{"formula": "BaSrTa₂O₆", "sg": "#123", "xc": "vdW-DF2", "elastic constant C33 [GPa]": 315.9, "elastic constant C44 [GPa]": 63.62, "Poisson's ratio (Hill average)": 0.289, "longitudinal speed of sound in a polycrystal [km/s]": 5.897, "transverse speed of sound in a polycrystal [km/s]": 3.211, "elastic Debye temperature [K]": 438.2}
{"formula": "LaAsO₃", "sg": "#160", "xc": "PBEsol", "elastic constant C33 [GPa]": 33.84, "elastic constant C44 [GPa]": 12.46, "Poisson's ratio (Hill average)": 0.389, "longitudinal speed of sound in a polycrystal [km/s]": 3.963, "transverse speed of sound in a polycrystal [km/s]": 1.691, "elastic Debye temperature [K]": 209.8}
{"formula": "TaTiSi", "sg": "#139", "xc": "PBEsol", "elastic constant C33 [GPa]": 364.4, "elastic constant C44 [GPa]": 100.9, "Poisson's ratio (Hill average)": 0.292, "longitudinal speed of sound in a polycrystal [km/s]": 5.745, "transverse speed of sound in a polycrystal [km/s]": 3.114, "elastic Debye temperature [K]": 416.8}
{"formula": "CuGaSn₂O₆", "sg": "#146", "xc": "PBEsol", "elastic constant C33 [GPa]": 202.6, "elastic constant C44 [GPa]": 42.92, "Poisson's ratio (Hill average)": 0.334, "longitudinal speed of sound in a polycrystal [km/s]": 5.865, "transverse speed of sound in a polycrystal [km/s]": 2.926, "elastic Debye temperature [K]": 435.0}
{"formula": "niobium(II) sulfide", "sg": "#187", "xc": "r²SCAN", "elastic constant C33 [GPa]": 385.0, "elastic constant C44 [GPa]": 118.8, "Poisson's ratio (Hill average)": 0.262, "longitudinal speed of sound in a polycrystal [km/s]": 7.053, "transverse speed of sound in a polycrystal [km/s]": 4.005, "elastic Debye temperature [K]": 530.5}
{"formula": "LiBa₄AgC₂O₁₀", "sg": "#121", "xc": "HSE06", "elastic constant C33 [GPa]": 104.2, "elastic constant C44 [GPa]": 18.35, "Poisson's ratio (Hill average)": 0.314, "longitudinal speed of sound in a polycrystal [km/s]": 4.486, "transverse speed of sound in a polycrystal [km/s]": 2.334, "elastic Debye temperature [K]": 318.5}
{"formula": "NbRh₃Ga₂", "sg": "#123", "xc": "HSEsol", "elastic constant C33 [GPa]": 384.1, "elastic constant C44 [GPa]": 126.4, "Poisson's ratio (Hill average)": 0.308, "longitudinal speed of sound in a polycrystal [km/s]": 6.016, "transverse speed of sound in a polycrystal [km/s]": 3.169, "elastic Debye temperature [K]": 440.2}
{"formula": "Rb₂K₂BeAs₂", "sg": "#166", "xc": "PBEsol", "elastic constant C33 [GPa]": 39.77, "elastic constant C44 [GPa]": 3.16, "highest zone-centre vibration of the computed cell [cm⁻¹]": 776.0, "Poisson's ratio (Hill average)": 0.325, "longitudinal speed of sound in a polycrystal [km/s]": 3.035, "transverse speed of sound in a polycrystal [km/s]": 1.546}
{"formula": "KNa₂SbO₄", "sg": "#121", "xc": "PBEsol", "elastic constant C33 [GPa]": 32.73, "elastic constant C44 [GPa]": 19.29, "Poisson's ratio (Hill average)": 0.306, "longitudinal speed of sound in a polycrystal [km/s]": 4.152, "transverse speed of sound in a polycrystal [km/s]": 2.194, "elastic Debye temperature [K]": 288.0}
{"formula": "Sr4PBiO", "sg": "I4mm", "xc": "PBEsol", "elastic constant C33 [GPa]": 77.96, "elastic constant C44 [GPa]": 25.32, "Poisson's ratio (Hill average)": 0.235, "longitudinal speed of sound in a polycrystal [km/s]": 4.038, "transverse speed of sound in a polycrystal [km/s]": 2.376, "elastic Debye temperature [K]": 256.6}
{"formula": "HfTiAg₄Al₂", "sg": "#187", "xc": "PBEsol", "elastic constant C33 [GPa]": 230.2, "elastic constant C44 [GPa]": 48.46, "Poisson's ratio (Hill average)": 0.320, "longitudinal speed of sound in a polycrystal [km/s]": 4.806, "transverse speed of sound in a polycrystal [km/s]": 2.472, "elastic Debye temperature [K]": 318.2}
{"formula": "HfSeH₂", "sg": "#160", "xc": "LDA", "elastic constant C33 [GPa]": 282.0, "elastic constant C44 [GPa]": 60.85, "Poisson's ratio (Hill average)": 0.237, "longitudinal speed of sound in a polycrystal [km/s]": 4.968, "transverse speed of sound in a polycrystal [km/s]": 2.915, "elastic Debye temperature [K]": 427.6}
{"formula": "Ba₂PdCuSb₂", "sg": "#187", "xc": "PBEsol", "elastic constant C33 [GPa]": 72.79, "elastic constant C44 [GPa]": 27.16, "Drude plasma energy (mean over directions) [eV]": 3.082, "Drude plasma energy (in the basal plane) [eV]": 3.771, "Drude plasma energy (along c) [eV]": 0.251, "resistivity times mean free path, ρλ (mean over directions) [10⁻¹⁶ Ω m²]": 34.55}
{"formula": "NbCu₂Al₃", "sg": "#123", "xc": "PBEsol", "elastic constant C33 [GPa]": 165.2, "elastic constant C44 [GPa]": 90.21, "Drude plasma energy (mean over directions) [eV]": 5.243, "Drude plasma energy (in the basal plane) [eV]": 5.210, "Drude plasma energy (along c) [eV]": 5.310, "resistivity times mean free path, ρλ (mean over directions) [10⁻¹⁶ Ω m²]": 11.49}
{"formula": "ordered Au₂Te₀.₅Se₀.₅", "sg": "#99", "xc": "vdW-DF3-opt1", "elastic constant C33 [GPa]": 31.81, "elastic constant C44 [GPa]": 6.71, "highest zone-centre vibration of the computed cell [cm⁻¹]": 208.6, "Poisson's ratio (Hill average)": 0.315}
{"formula": "BaHfAs2", "sg": "P63/mmc", "xc": "PBEsol", "elastic constant C33 [GPa]": 130.0, "elastic constant C44 [GPa]": 57.99, "Poisson's ratio (Hill average)": 0.266, "longitudinal speed of sound in a polycrystal [km/s]": 3.996, "transverse speed of sound in a polycrystal [km/s]": 2.256, "elastic Debye temperature [K]": 254.4}